DFT results

Compound, Symmetry, System, Method, Result
In2V2O7, C2/m, "gap: HSE06, wavelength: 589, thickness: 500", "r2SCAN+U with independent particles and HSE06's gap, at long wavelengths", n(0) (IPA) 2.275; Δn(ω→0) in the IPA 0.741
chalcopyrite LiAlTe2, -, (110) surface, r2SCAN+rVV10, surface formation energy 0.49 J m⁻²
Ti2ReTc, Fm-3m, -, r2SCAN, ρ 10.61 g/cm^3; E_hull (compound itself excluded from the hull) 27 meV atom⁻¹; cohesive energy Ec 6.27 eV/atom; N(EF) 0.71 per eV per atom
ordered Sc1.5In0.5N, P63/mmc, -, r2SCAN, "electrical resistivity of a square nanowire 8 nm wide at 300 K (r2SCAN, with any SOC correction) 21.3 uOhm cm; τ_Drude (300 K, r2SCAN, SOC-corrected where applicable) 16.5 fs; electron-phonon resistivity at 77 K in the Ziman approximation 2.28 uOhm cm; plasma energy ħω_p calculated with r2SCAN, including any SOC shift 4.11 eV; temperature coefficient of the phonon-limited resistivity at 300 K (r2SCAN, with any spin-orbit correction) 0.406 % per K; r2SCAN electrical resistivity anisotropy ratio (max/min, including any SOC correction) 15.70"
Bi2Ti4O11, C2/m, (40-3) surface, r2SCAN, surface formation energy 0.78 J m⁻²
bct Fe3B, -, (100) surface, r2SCAN, electron work function 4.26 eV
ordered Mg0.4Cd0.6Se, I-4m2, -, Boltzmann equation in r2SCAN, "relative coherence contribution to the lattice thermal conductivity at 300 K (BTE, r2SCAN) 1.82 %; max/min LTC anisotropy at 300 K (DFT-r2SCAN + BTE) 1.39; smallest eigenvalue of the κL tensor at 300 K (r2SCAN-BTE) 4.33 W m⁻¹ K⁻¹; mean fractional phonon linewidth at T = 300 K from r²SCAN Boltzmann transport calculations 1.39 %; isotropic average of the lattice thermal conductivity at 300 K at the r2SCAN level 5.46 W m⁻¹ K⁻¹"
Ta8Ru, R-3, -, r2SCAN+rVV10, bulk elastic modulus 220 GPa